Ga₆Sr₄O₁₂S (I4̄3m)
functional: r2SCAN meta-GGA
average electron effective mass: 0.41 m₀

Mn4CoAl5 (P4/mmm)
functional: GGA-PBEsol
a: 2.755 Å
lattice constant c: 16.37 Å
ρ: 5.525 g/cm3
⟨dNN⟩: 2.530 Å

CrInF6 (R-3)
functional: MACE-MPA-0 (machine-learned potential)
remark: without LO-TO splitting
highest-frequency Γ mode without LO–TO splitting: 605 cm^-1

CuMg₂O₂Cl₂ (I4/mmm)
functional: WC
computed bandgap: 0.0 eV

SnGe3Si6 (Imm2), +1.5% shear strain between [001] and [010]
functional: r2SCAN meta-GGA
strain energy per atom: 1.061 meV atom⁻¹
tangential stress: 1.026 GPa

In₄Ni₈Ti₂ScZr (I4/mmm)
functional: r2SCAN meta-GGA
average volume per atom: 15 Å3/atom

WTaGe₂Si₂ (C2/m), under 2.5 GPa pressure
functional: GGA-PBEsol
computed bandgap: 0.0 eV

zinc tungsten sulfide ZnWS₄ (P2/c)
functional: GGA-PBEsol
E_form: -0.4 eV per atom

Cs2CdSbH (P21/m)
functional: DFT-LDA
remark: doubtful
direction-averaged hole mass mh (harmonic mean): 2.376 m₀

magnesium tin selenide MgSnSe₂ (P6̄m2)
functional: GGA-PBEsol
ρ: 4.340 g/cm3
⟨dNN⟩: 2.776 Å
a: 4.808 Å
lattice constant c: 5.752 Å
⟨dNN⟩ (Sn site, 5-fold coordination): 2.816 Å

ruthenium zirconium vanadium nitride RuZrVN₂ (R3m)
functional: PET-OMat-S (machine-learned potential)
E_form: -0.8 eV per atom

Zr8OsRu (P-1), +1.6% uniaxial strain along [001], other dimensions held
functional: HSE06 hybrid DFT
computed bandgap: 0.0 eV

intermetallic FeIr₂ (C2/m), parallel spins
functional: GGA-PBEsol
total magnetic moment per atom: 0.7 Bohr magnetons per atom

intermetallic Pd₃Au₂AgPb₂ (Amm2)
functional: r2SCAN meta-GGA
average volume per atom: 19 Å3/atom

intermetallic SrMgAg₂Au₃ (C2)
functional: HSE12s
electronic DOS in a window of about ±0.2 eV centered on the Fermi energy: 0.321 states/eV per atom

ZrGeSi₂O₈ (Pm)
functional: r2SCAN meta-GGA
E_form: -2.7 eV per atom